Simulation summary

r²SCAN predicts that Ba4 Bi3 Na1 O12 (space group Im3̄m) has a ηQ(Bi) of 0.00, a magnitude of the Bi quadrupole coupling constant of 575 MHz and a frequency of the uppermost Bi NQR line of 95.9 MHz. r²SCAN predicts that Ni1 Zn2 Zr6 (space group P6̄2m) has a bulk modulus of 104 GPa. r2SCAN+rVV10 predicts that As2 Cs4 Mn1 S8 (space group P1̄) has a C44 of 7.8 GPa, a C55 of 11.8 GPa, a C66 of 7.8 GPa, a C14 of -1.8 GPa, a C15 of 3.6 GPa and a C16 of -1.5 GPa. r²SCAN gives F4 Pd1 (space group Fdd2) a heat of formation of -1.36 eV atom⁻¹. r2SCAN+rVV10 gives Lu1 N1 O4 (space group Aem2) a C11 of 36.0 GPa, a C12 of 29.0 GPa, a C13 of 19.2 GPa, a C22 of 174 GPa, a C23 of 36.8 GPa and a C33 of 183 GPa. r2SCAN+rVV10 gives C₃₆H₃₆N₂Si₂ (space group P1̄) a rate of change of the band gap with pressure of -74.5 meV/GPa, a theoretical band gap volume deformation potential of 0.75 eV, a theoretical direct-gap volume deformation potential aV of 0.71 eV and a bulk modulus of elasticity of 10.1 GPa. r²SCAN predicts that D019 TiCo₃ has an interband contribution to ε2 at 3 eV of 24 and an interband contribution to ε2 at 5 eV of 9.3. r²SCAN gives Ca8 Sr1 (space group I4/mmm) (remark: metallic, and in good metals electrons carry most of the heat) a B/G of 1.96, a longitudinal acoustic velocity of 4.12 km/s, a transverse elastic wave velocity vt of 2.27 km/s, an average elastic wave velocity vm of 2.53 km/s, a TD of 212 K and a theoretical minimum κL of 0.38 W/(m·K). Measurements on Nb1 Ti3 (phase not stated) find a band gap of 0 eV (a metal, no gap). r²SCAN gives Nb1 Ti3 (space group Pmmn) a theoretical band-gap energy of 0.00 eV. r²SCAN gives Sc4NbRu5 (space group P4/mmm) a DOS(EF) of 0.50 per eV per atom. r²SCAN gives Ag1 S8 Ti4 (space group R3̄m) an interband contribution to ε2 at 0.5 eV of 0.96, an interband contribution to ε2 at 0.75 eV of 2.0, an interband contribution to ε2 at 1 eV of 7.0, an interband contribution to ε2 at 1.25 eV of 7.1, an interband contribution to ε2 at 1.5 eV of 8.9 and an interband contribution to ε2 at 2 eV of 8.7. r²SCAN gives LiBiMgO4 (space group Imma) a conduction-band effective mass of 0.41 m₀.